Computed values

Compound	Method	Remark	Result
SiClCH3 adsorbed on Si-terminated IrSi(011) (axes b < a < c)	rev-vdW-DF2	some starts fell apart, so it may be short-lived	shortest bond from adsorbate Si to surface Ir 2.32 Å; shortest bond from adsorbate Cl to surface Si 2.43 Å; C-H bond length within the adsorbate 1.10 Å; C-Si bond length within the adsorbate 1.87 Å; Si-Cl bond length within the adsorbate 2.27 Å
SiCl(CH3)2/Ir(111) adsorption system	rev-vdW-DF2	-	shortest bond from adsorbate Si to surface Ir 2.33 Å; shortest bond from adsorbate Cl to surface Ir 2.48 Å; C-Si bond length within the adsorbate 1.88 Å; Si-Cl bond length within the adsorbate 2.25 Å